Calculated properties

r2SCAN+rVV10 predicts that In2Se5 (C2/m, #12) has a shear modulus μ of 13 GPa and a Young's modulus of elasticity of 33 GPa.

DFT (r2SCAN) predicts that ordered InSb0.125As0.875 (F-43m, #216) has a shear modulus μ of 27 GPa and a Young's modulus of elasticity of 71 GPa.

DFT (r2SCAN) predicts that B2 MoTa has a shear modulus μ of 81 GPa and a Young's modulus of elasticity of 218 GPa.

r2SCAN+rVV10 predicts that Ga15MoGe4Sb8Te4 (P1, #1) has a shear modulus μ of 25 GPa and a Young's modulus of elasticity of 64 GPa.

r2SCAN+rVV10 gives TiSc4N5 (I4/mmm, #139) a shear modulus μ of 181 GPa and a Young's modulus of elasticity of 430 GPa.

DFT (r2SCAN) predicts that tetragonal zircon BiVO4 (I41/amd) has a shear modulus μ of 38 GPa and a Young's modulus of elasticity of 103 GPa.

DFT (r2SCAN) predicts that Rb7O3F (Cmcm, #63) has a shear modulus μ of 9 GPa and a Young's modulus of elasticity of 24 GPa.

r2SCAN+rVV10 predicts that RhGdTe (Pnma, #62) has a shear modulus μ of 37 GPa and a Young's modulus of elasticity of 99 GPa.

DFT (r2SCAN) predicts that Ag2AlBSe4 (I-4) has a shear modulus μ of 18 GPa and a Young's modulus of elasticity of 49 GPa.

DFT (r2SCAN) gives sulvanite-type copper niobium selenide a shear modulus μ of 25 GPa and a Young's modulus of elasticity of 61 GPa.

DFT (r2SCAN) gives low-temperature tetragonal NiLa2O4 a shear modulus μ of 47 GPa and a Young's modulus of elasticity of 128 GPa.

r2SCAN+rVV10 gives RbSrNb2O6 (P4/mmm) a shear modulus μ of 114 GPa and a Young's modulus of elasticity of 286 GPa.

DFT (r2SCAN) predicts that La2Pd3Cd (Pmc21) has a shear modulus μ of 23 GPa and a Young's modulus of elasticity of 63 GPa.

DFT (r2SCAN) gives Sn3Ge (P-4m2) a shear modulus μ of 29 GPa and a Young's modulus of elasticity of 73 GPa.

DFT (r2SCAN) predicts that SrNiTeO6 (P312) has a shear modulus μ of 55 GPa and a Young's modulus of elasticity of 141 GPa.

DFT (r2SCAN) predicts that ZnAlAsSe (R3m) has a shear modulus μ of 38 GPa and a Young's modulus of elasticity of 95 GPa.

r2SCAN+rVV10 predicts that RhBiTe (P213, #198) has a shear modulus μ of 61 GPa and a Young's modulus of elasticity of 155 GPa.

DFT (r2SCAN) gives ZnMg8N6 (P63/mcm, #193) a shear modulus μ of 79 GPa and a Young's modulus of elasticity of 194 GPa.

r2SCAN+rVV10 predicts that In2TeS2 (Cmc21, #36) has a shear modulus μ of 12 GPa and a Young's modulus of elasticity of 31 GPa.

DFT-PBEsol gives CuRu63 (Fmm2, #42) a shear modulus μ of 209 GPa and a Young's modulus of elasticity of 522 GPa.

DFT (r2SCAN) gives AlW2Si3 (P4mm, #99) a shear modulus μ of 158 GPa and a Young's modulus of elasticity of 381 GPa.

r2SCAN+rVV10 predicts that Sn3In3Zr10 (P-62m, #189) has a shear modulus μ of 65 GPa and a Young's modulus of elasticity of 163 GPa.

r2SCAN+rVV10 gives NiIr3 (I4/mmm) a shear modulus μ of 181 GPa and a Young's modulus of elasticity of 462 GPa.

DFT (r2SCAN) predicts that Mo3Ta5 (P4/mmm, #123) has a shear modulus μ of 61 GPa and a Young's modulus of elasticity of 168 GPa.